First-principles data

compound & symmetry & case & theory & remark & γ$_{surf}$ [J/m²] \\
\hline
TaNb5Mo6 & Immm & (001) surface, 20.3 Å film & hybrid DFT (HSE06) & doubtful: it includes the strain energy of another functional's geometry & 2.89 \\
AuAl & P4/nmm & (101)-oriented surface, thickness t = 8.8 Å & rMS-RPBEl & doubtful: it includes the strain energy of another functional's geometry & 1.16 \\
MgHg$_{3}$SeTe$_{3}$ & R3m & (11$\bar{2}$0)-oriented surface, thickness t = 11.3 Å & PET-OMAD-S (machine-learned potential) & - & 0.20 \\
Hg$_{2}$SiS$_{4}$ & I$\bar{4}$2m & (101)-oriented surface, thickness t = 15.1 Å & HSEsol & doubtful: it includes the strain energy of another functional's geometry & 0.16 \\
TlAsSe3 & P21 & (1 0 0) face, film 19.1 angstroms in thickness & HISS & doubtful: it includes the strain energy of another functional's geometry & 0.31 \\
Ca$_{4}$AgCuN$_{2}$ & Amm2 & (110)-oriented surface, thickness t = 5.7 Å & N12 & doubtful: it includes the strain energy of another functional's geometry & 0.92 \\
ThPtAl & P$\bar{6}$2m & (10$\bar{1}$0)-oriented surface, thickness t = 12.5 Å & r²SCAN+SOC & doubtful: it includes the strain energy of another functional's geometry & 1.62 \\
BaMgAuAg & R3m & (11$\bar{2}$0)-oriented surface, thickness t = 9.5 Å & r²SCAN+SOC & doubtful: it includes the strain energy of another functional's geometry & 0.69 \\